DFT results

At the r2SCAN+rVV10 level, the (210) surface of ZrTaN (space group P4/nmm) shows a surface formation energy of 2.66 J/m2.
According to r2SCAN+U+rVV10, an orthorhombic PdLa4O8(131) slab (space group #65) has a surface formation energy of 1.00 J/m2.
At the r²SCAN level, an orthorhombic Ga2NiLa(101) slab (space group #65) (spin polarisation off) shows a surface formation energy of 1.27 J/m2.
According to r²SCAN, a hexagonal PbNiY(10-12) slab (space group #186) (spin polarisation off) has a surface formation energy of 0.96 J/m2.
At the r2SCAN+rVV10 level, a monoclinic Bi4KCs4(001) slab (space group #12) shows a surface formation energy of 0.27 J/m2.
At the r2SCAN+rVV10 level, a tetragonal Ca4Sb2Te(100) slab (space group #122) shows a surface formation energy of 0.70 J/m2.
At the r²SCAN level, the (113) surface of TmPd6Bi (space group P4/mmm) shows a surface formation energy of 1.34 J/m2.
According to r²SCAN, a trigonal MoTa4C4(10-12) slab (space group #156) has a surface formation energy of 2.32 J/m2.
According to GGA-PBEsol, the (100) surface of V (space group Im-3m) has a surface formation energy of 2.70 J/m2. As measured, V (bcc, Im-3m) has a mean surface energy of 2.5 J/m².
According to r2SCAN+rVV10, an orthorhombic Al2SrTe2Se2(023) slab (space group #66) (remark: may be polar) has a surface formation energy of 0.46 J/m2.
At the r²SCAN level, a trigonal Sc2O(01-12) slab (space group #164) shows a surface formation energy of 1.35 J/m2.
According to r²SCAN, a rhombohedral Rh4FeSi2(11-20) slab (space group #166) has a surface formation energy of 2.01 J/m2.
At the GGA-PBEsol level, the (103) surface of MoSi (space group P4/nmm) shows a surface formation energy of 2.75 J/m2.
According to r²SCAN, a triclinic Zr15MnO32(012) slab (space group #1) has a surface formation energy of 1.21 J/m2.
According to r²SCAN, a cubic Hf3Y(111) slab (space group #221) has a surface formation energy of 1.33 J/m2.
At the r²SCAN level, a monoclinic Nb8SnTi3Zn4Pb16O48(001) slab (space group #8) shows a surface formation energy of 0.81 J/m2.